Within DFT (r2SCAN), Gd(C) in diamond (C) (in the q = -1 charge state) is found to have a Gd off-centering distance d_off of 0.00 Å.